According to ωB97M-V//r2SCAN+rVV10, the reaction Ti* + 4 iPrOH(g) → Ti vacancy holding 4 H + Ti(OiPr)4(g) at a top Ti atom (originally bonded to 5 O) on (110) face of rutile TiO₂ without adsorbates (1.15 nm² cell) (remark: r2SCAN+rVV10 missed its lab check on which materials etch; sensitive to the slab's thickness) has an overall reaction energy per atom removed of -1.10 eV.